amorphous SiO2 with 4.1 F per nm², etch step (*O)2SiF2 + FNO(g) → (*O)SiF3 + *ONO (FNO breaking the Si-O back bond), at the Si that starts bonded to F at 1.56, F at 1.58, O at 1.60 and O at 1.61 Å, whose 1.61 Å bond breaks, 1.45 nm² cell; HSE06-D3(BJ)//r2SCAN+rVV10 with a CCSD(T) cluster correction (remark: not checked against measurements; one patch of a glass that a learned potential made; one site of one small amorphous model; the surface is metastable, as it has a lower form); reactant adsorption energy (negative if bound) -0.26 eV; product energy minus the sum of the isolated reactant energies -0.13 eV
Si(111), with one H on each top Si atom, etch step (*Si)GeH3 + HCl(g) → *SiH + GeH3Cl(g) (HCl breaking the last Ge-Si back bond), 1.15 nm² cell; HSE06-D3(BJ)//r2SCAN+rVV10 (remark: not checked against measurements); adsorption energy before reaction (negative if bound) -0.18 eV; E_rxn, isolated reactants to isolated products -0.04 eV; ΔE from separated reactants to adsorbed products, prior to desorption -0.27 eV; product desorption energy 0.23 eV